First-principles data

Crystal & Case & Theory & Remark & Standard deviation over sites of the formation energy (charge -1) [eV] \\
\hline
Cl on O's site in amorphous InGaZnO4 of low density (5.53 g/cm³) & Fermi level at the conduction band minimum, against ½Cl2 and ½O2 & HISS & a learned potential made the glass; not checked against measurements; some of its traps are shallow in r2SCAN, and may ionise in a larger cell & 0.65 \\